First-principles data

Q: What does r²SCAN give for Al3Sc (Pm-3m) (L12 structure, in shear on (111) along [-1-12], other stresses relaxed) (remark: past the first instability in r2SCAN)?
A: The shortest Al-Al distance (among the unstrained crystal's neighbours, at the highest stress) is 2.73 Å, the longest Al-Al distance (among the unstrained crystal's neighbours, at the highest stress) is 3.33 Å, the shortest Al-Sc distance (among the unstrained crystal's neighbours, at the highest stress) is 2.73 Å and the longest Al-Sc distance (among the unstrained crystal's neighbours, at the highest stress) is 3.33 Å.